Rh7Pt2 (P-31m, no. 162), (0001) slab, thickness t = 6.6 Å
functional: PET-MAD-S 1.6 (machine-learned potential)
E_surf: 2.44 J/m^2

MgSc3Ir2 (P4/mmm, no. 123), (110) slab, thickness t = 8.8 Å
functional: r2SCAN
E_surf: 1.47 J/m^2

TaW2Mo (P4mm, no. 99), (110) slab, thickness t = 9.0 Å
functional: r2SCAN
E_surf: 3.25 J/m^2

RuAsSe (P21, no. 4), (100) slab, thickness t = 11.2 Å
functional: PBEsol
E_surf: 1.05 J/m^2

La2IrAg (R-3m), (10-10) surface, 12.1 Å film
functional: PBEsol
remark: doubtful: the cells may differ in a second way, such as a distortion that only some of them made, so their differences needn't come from the stated change
E_surf: 0.88 J/m^2

AuCu4 (I4/m, no. 87), (110) slab, thickness t = 12.4 Å
functional: EAM (force field)
E_surf: 1.64 J/m^2
experiment: Cu0.8Au0.2 (alloy): mean surface energy = 1.16 J/m² (1123 K)

HfNb11 (Cmmm, no. 65), (010) slab, thickness t = 7.0 Å
functional: PET-MAD-S 1.6 (machine-learned potential)
E_surf: 2.25 J/m^2

Pd3AgZn (C2/m, no. 12), (001) slab, thickness t = 14.1 Å
functional: r2SCAN
E_surf: 1.45 J/m^2

PtSi2 (Pnnm, no. 58), (100) slab, thickness t = 11.3 Å
functional: PBEsol
E_surf: 2.15 J/m^2

ordered Zr0.75Ti0.25As (P3m1, no. 156), (11-20) slab, thickness t = 9.3 Å
functional: HSE06
remark: doubtful: it includes the strain energy of another functional's geometry
E_surf: 1.52 J/m^2

Cs2IrFCl5 (I4mm, no. 107), (100) slab, thickness t = 14.2 Å
functional: r2SCAN+D3(BJ)
E_surf: 0.18 J/m^2

Pt7Cu4 (P-1, no. 2), (010) slab, thickness t = 9.2 Å
functional: r2SCAN+SOC
remark: doubtful: it includes the strain energy of another functional's geometry
E_surf: 2.00 J/m^2

ordered InP0.5As0.5 (Pca21, no. 29), (100) slab, thickness t = 10.9 Å
functional: PET-OMat-S (machine-learned potential)
E_surf: 0.39 J/m^2

MnVSb2O8 (Cmmm, no. 65), (100) slab, thickness t = 9.7 Å
functional: HSE06
remark: doubtful: it includes the strain energy of another functional's geometry
E_surf: 1.45 J/m^2

Rh2NiAl3 (P4/mmm, no. 123), (101) slab, thickness t = 11.2 Å
functional: PBEsol
E_surf: 2.60 J/m^2

Sc5ZrIn4 (P4/mmm), (110) surface, 9.3 Å film
functional: r2SCAN
E_surf: 1.11 J/m^2